Computed values

Calculations on an interstitial H atom near the interface of SiO2 with GaN(1-100) (5.7 Å into the GaN from interface 1, bonded to 1 Ga + 1 N at charge +1, bonded to 3 Ga at charge -1) with r²SCAN (remark: one site in one model; a metastable level in HSE06; the H stays a proton, with its electrons on the stack's own atoms; the same calculation in HSE06 missed its lab check) yield a (0/-1) charge transition level above the VBM of GaN of 1.65 eV.